Computed values

InGaZnO4 with an amorphous structure, O atom (bonded to 3 Ga; to 1 In and 2 Ga without the defect; 3.19 Å from the defect) at interstitial H (charge -1; as a hydroxyl; nearest metals Zn at 2.4 Å, In at 2.6 Å, In at 2.6 Å, Zn at 2.8 Å and In at 3.2 Å) by DFT (r2SCAN) (remark: such values missed their lab check; a learned potential made the glass; it may ionize in a larger cell; metals trap two of the electrons, and in HSE06 such forms are almost never as stable as charge +1; includes a lasting rearrangement of the glass) -> C_Q(¹⁷O) 5.34 MHz, EFG asymmetry parameter η 0.60